At the DFT (PBEsol) level, CdZn4S4Se in R3m (+2.25% shear strain between [1-100] and [0001]) shows a m$_h$* (harmonic average over directions) of 0.347 m_e.
According to DFT-LDA, ZrMoO$_5$ in #107 (at 8 GPa) (remark: doubtful) has a m$_h$* (harmonic average over directions) of 1.523 m_e.
At the revTPSS level, Sc$_3$Ga$_3$WO$_{12}$ in #146 (same cell size and shape as In$_3$Ga$_3$WO$_{12}$) shows a m$_h$* (harmonic average over directions) of 2.607 m_e.
At the DFT (PBEsol) level, InAlO$_3$ in #155 (ε_[1$\bar{1}$00] = +2.25%, uniaxial) (remark: doubtful) shows a m$_h$* (harmonic average over directions) of 1.633 m_e.
According to r2SCAN meta-GGA, hafnium germanate in #115 (same cell size and shape as HfVO$_4$) (remark: doubtful) has a m$_h$* (harmonic average over directions) of 1.939 m_e.
According to SCAN, GaBP$_2$ in #156 has a m$_h$* (harmonic average over directions) of 0.321 m_e.
At the SCAN level, Ga3AlO6 in Cm shows a m$_h$* (harmonic average over directions) of 3.382 m_e.
At the DFT (PBE) level, NaInGeS$_4$ in #173 (at 4 GPa) (remark: doubtful) shows a m$_h$* (harmonic average over directions) of 1.494 m_e.
According to r2SCAN meta-GGA, RbLiTa$_2$O$_6$ in #155 (same cell size and shape as KLiTa$_2$O$_6$) has a m$_h$* (harmonic average over directions) of 1.854 m_e.
At the DFT-LDA level, Ge4SSe3 in Pm shows a m$_h$* (harmonic average over directions) of 0.330 m_e.
At the RPBE level, In$_2$Al$_2$P$_3$As in #160 (-3.6% biaxial strain parallel to (0001), zero out-of-plane strain) shows a m$_h$* (harmonic average over directions) of 0.262 m_e.
According to r²SCAN+rVV10, BaSr2Hf3O9 in P4/mmm (remark: doubtful) has a m$_h$* (harmonic average over directions) of 1.280 m_e.
At the DFT (PBE) level, Sc$_2$InAlN$_4$ in #47 ((001) biaxial strain, ε = -1.5%) shows a m$_h$* (harmonic average over directions) of 0.324 m_e, a total energy per atom referenced to zero strain of 7.175 meV/atom and a direction-averaged in-plane stress σ$_{ip}$ (positive for tension) of -6.812 GPa.
According to DFT (PBEsol), Ca$_2$Mg$_4$SbBi$_3$ in #156 (same cell size and shape as Ca$_2$Mg$_4$AsBi$_3$) has a m$_h$* (harmonic average over directions) of 0.159 m_e.
According to DFT (PBE), germania in #56 has a m$_h$* (harmonic average over directions) of 2.681 m_e.
At the DFT (PBEsol) level, scheelite thorium germanate ((001) biaxial strain, ε = +0.75%) shows a m$_h$* (harmonic average over directions) of 1.671 m_e, a total energy per atom referenced to zero strain of 1.349 meV/atom and a direction-averaged in-plane stress σ$_{ip}$ (positive for tension) of 2.265 GPa.
At the PBE+D3(BJ) level, MgCdZn$_2$O$_4$ in #156 ((0001) biaxial strain, ε = -1.5%) shows a m$_h$* (harmonic average over directions) of 0.573 m_e.
At the r2SCAN meta-GGA level, Y$_6$ScGaN$_8$ in #10 ((001) biaxial strain, ε = +2.4%) shows a m$_h$* (harmonic average over directions) of 0.417 m_e.
According to revPBE, Ba$_4$ZrTiSn$_2$O$_{12}$ in #139 (remark: doubtful) has a m$_h$* (harmonic average over directions) of 1.315 m_e.
At the DFT (PBEsol) level, Be$_3$ZnS$_2$Se$_2$ in #156 shows a m$_h$* (harmonic average over directions) of 0.498 m_e.
At the DFT-LDA level, LaYSc2O6 in Cm (+2.25% uniaxial strain along [100], other dimensions held) shows a m$_h$* (harmonic average over directions) of 2.217 m_e, a total energy per atom referenced to zero strain of 4.154 meV/atom and a longitudinal stress in uniaxial tension (+) or compression (−) of 4.508 GPa.
According to SCAN, Hf$_2$ZrSiO$_8$ in #3 (same cell size and shape as Hf$_2$ZrTiO$_8$) (remark: doubtful) has a m$_h$* (harmonic average over directions) of 3.715 m_e.
According to PBE+D3, Ga$_2$Al$_3$N$_5$ in #119 (at 6 GPa) has a m$_h$* (harmonic average over directions) of 0.648 m_e.
According to DFT (PBEsol), a nanosheet of molybdenum disulphide (-1.5% uniaxial strain along the shortest lattice vector) has a m$_h$* (harmonic average over directions) of 0.563 m_e, a total energy per atom referenced to zero strain of 2.869 meV/atom and a 2D uniaxial stress σ (positive in tension) of -2.187 N/m.
At the mBJ level, Pb$_3$HfZr$_2$O$_9$ in #65 (remark: doubtful) shows a m$_h$* (harmonic average over directions) of 0.639 m_e.
At the vdW-DF level, MgZn$_2$O$_3$ in #44 (ε_[010] = -2%, uniaxial) shows a m$_h$* (harmonic average over directions) of 0.743 m_e.
At the DFT-LDA level, ScInN2 in P4/mmm (-1% uniaxial strain along [110]) (remark: doubtful) shows a m$_h$* (harmonic average over directions) of 0.491 m_e.
At the GLLB-SC level, Zr$_3$Ge$_3$N$_8$ in #5 (remark: doubtful) shows a m$_h$* (harmonic average over directions) of 1.350 m_e.
At the DFT (PBE) level, perovskite cesium cadmium fluoride (remark: doubtful) shows a m$_h$* (harmonic average over directions) of 1.041 m_e.
At the GFN1-xTB (tight binding) level, ZrTi$_3$O$_8$ in #115 shows a m$_h$* (harmonic average over directions) of 3.824 m_e.
According to DFT (PBE), Li2VNbO6 in R3 (remark: doubtful) has a m$_h$* (harmonic average over directions) of 2.908 m_e.
At the AM05 level, La$_5$ScO$_9$ in #156 (remark: doubtful) shows a m$_h$* (harmonic average over directions) of 5.334 m_e.